compound  space group  case  theory  remark  formation energy per atom [eV/atom]
B3Al5Sb7As  R3m, #160  -  r2SCAN meta-GGA  -  0.1
intermetallic W5Ta  P4/mmm, #123  -  PET-MAD-S 1.6 (machine-learned potential)  -  0.0
Ce2O2Cl5  Cmmm  -  HSE06 hybrid DFT  doubtful: it includes the strain energy of another functional's geometry  -2.3
BaSc2S4O12  P-1, #2  -  MACE-MPA-0 (machine-learned potential)  -  -2.3
Hf3Zr2In3  Immm  -  DFT (PBEsol)  -  -0.2
Zn2STe  R3m, #160  -  r2SCAN meta-GGA  -  -0.7
lithium barium silver phosphide LiBa2AgP2  P-6m2, #187  -  SevenNet-0 (machine-learned potential)  -  -0.9
molybdenum cobalt silicide MoCoSi4  R-3m, #166  -  SCAN  doubtful: it includes the strain energy of another functional's geometry  -0.2
lead tin telluride PbSnTe2  P-1, #2  P-1 order  rev-vdW-DF2  -  -0.3
titanium tantalum molybdenum germanide Ti2TaMoGe2  Pmc21, #26  -  vdW-DF-C09  doubtful: it includes the strain energy of another functional's geometry  -0.5
NaBe4Sb3  R-3m  -  SCAN+rVV10  -  0.1
intermetallic Zr8Nb  I4/mmm, #139  -  r2SCAN meta-GGA  -  0.1
Ba2Al3GaSe8  Pm  -  DFT (PBEsol)  -  -1.2
intermetallic Y2PdMn3In4  P-4m2, #115  -  HSE06 hybrid DFT  -  -0.3
Al4TaC5  I4/m  -  PET-OMat-S (machine-learned potential)  -  0.2
intermetallic PtNi2CuAl4  P4mm, #99  -  HSE06 hybrid DFT  -  -0.7
Cu4Ge2Se3S3  Pmm2  Pmm2 order with 56% unlike pairs  r2SCAN meta-GGA  -  -0.4
intermetallic TiCoNiAl  P4222, #93  -  optB86b-vdW  doubtful: it includes the strain energy of another functional's geometry  -0.5
Fe6PtPdIr2  P4mm  -  DFT-LDA  not the ground state; doubtful: it includes the strain energy of another functional's geometry  0.0
Be2HgSSe2  Cmc21, #36  -  DFT (PBEsol)  -  -0.6
Sn2HfPbO6  P4mm  -  MACE-MPA-0 (machine-learned potential)  -  -2.1
intermetallic AuAg2SnBi  P3m1, #156  -  r2SCAN meta-GGA  -  0.2
Na2Au2SeS5  C2, #5  -  HSE06 hybrid DFT  -  -0.4
CaGeTe2  P4/mmm  -  PET-MAD-S 1.6 (machine-learned potential)  -  -0.9